Computed values

We ran DFT-HSE06 on ScIrCoB2 in I-4m2 and found that its D(E) averaged from about 0.4 eV below to about 0.4 eV above EF is 0.305 states/eV per atom. We ran DFT-HSE06 on a neutral C vacancy (site 1 of 2) in HfTi7C2N2 in Pmm2 (36-atom cell) and found that its D(E) averaged from about 0.4 eV below to about 0.4 eV above EF is 0.409 states/eV per atom. We ran DFT-PBEsol on carbon-site fluorine in rock-salt niobium(IV) carbide (1 out of 16) and found that its D(E) averaged from about 0.4 eV below to about 0.4 eV above EF is 0.336 states/eV per atom. When a neutral aluminum vacancy (site 1 of 2) in Y5InAl4 in P4/mmm (40 atoms per supercell) is calculated with DFT-r2SCAN, the D(E) averaged from about 0.4 eV below to about 0.4 eV above EF is 0.451 states/eV per atom. We ran WC on a neutral Mo-on-Nb antisite (next to 6 Nb and 2 W) in TaNb3W3Mo in R3m (32-atom cell) and found that its D(E) averaged from about 0.4 eV below to about 0.4 eV above EF is 0.669 states/eV per atom. We ran AM05 on yttrium-site calcium (next to 6 Ag and 4 Au) in Y2AuAg3 in P4mm (1 out of 8) and found that its D(E) averaged from about 0.4 eV below to about 0.4 eV above EF is 0.382 states/eV per atom. We ran LDA (VWN) on A15 Cr3Rh in Pm-3n and found that its D(E) averaged from about 0.4 eV below to about 0.4 eV above EF is 1.435 states/eV per atom. We ran MS2 on MgTiNi4 in F-43m and found that its D(E) averaged from about 0.4 eV below to about 0.4 eV above EF is 0.792 states/eV per atom. When a neutral strontium interstitial in Sr6AuN in C2/m (32 atoms per supercell) is calculated with HISS, the D(E) averaged from about 0.4 eV below to about 0.4 eV above EF is 0.603 states/eV per atom. We ran PBEsol+SOC on TiRh3 in Pm-3m and found that its D(E) averaged from about 0.4 eV below to about 0.4 eV above EF is 0.914 states/eV per atom. When titanium-site aluminum in corundum-type titanium sesquioxide in R-3c (1 out of 16) is calculated with DFT-HSE06 (remark: doubtful: a missing or small moment may come from starting with too little spin, or none), the D(E) averaged from about 0.4 eV below to about 0.4 eV above EF is 0.097 states/eV per atom. We ran BLYP on Y5As3 in P63/mcm and found that its D(E) averaged from about 0.4 eV below to about 0.4 eV above EF is 0.730 states/eV per atom. When cobalt monoboride in I4_1/amd is calculated with DFT-PBEsol, the D(E) averaged from about 0.4 eV below to about 0.4 eV above EF is 0.720 states/eV per atom. We ran GFN1-xTB (tight binding) on a neutral germanium vacancy (4-fold site) in Ge2SiC in R3m (28 atoms per supercell) (remark: doubtful: the average over energy may be far from the value at the Fermi level itself, and can even change the other way) and found that its D(E) averaged from about 0.4 eV below to about 0.4 eV above EF is 0.183 states/eV per atom. When selenium-site arsenic (next to 3 Cu and 1 Si) in Cu2SiSe3 in Imm2 (1 out of 15) is calculated with DFT-PBEsol, the D(E) averaged from about 0.4 eV below to about 0.4 eV above EF is 0.212 states/eV per atom. We ran DFT-PBEsol on ruthenium-site cobalt in rutile ruthenium oxide (with 25% cobalt) and found that its D(E) averaged from about 0.4 eV below to about 0.4 eV above EF is 0.596 states/eV per atom.